* VTiCN [R3m]: DFT-HSE06 lowest optical phonon frequency at Γ (imaginary shown as negative) 194.9 cm-1
* SrAgGa3 [I4mm]: MACE-MPA-0 (machine-learned potential) elastic modulus C44 26.29 GPa, Poisson's ratio (Hill) 0.298, longitudinal sound speed in the polycrystalline material 3.475 km s⁻¹, polycrystalline transverse sound velocity 1.863 km s⁻¹, elastic Debye temperature θD 220.6 K
* intermetallic RuPt₂ [P3̄m1]: DFT-PBEsol V/N 14.4 Å³ per atom
* MoPAs [Cmc21], -1.5% biaxial strain in the (001) plane: DFT-PBEsol (remark: without LO-TO splitting) highest-frequency Γ mode without LO–TO splitting 449 cm-1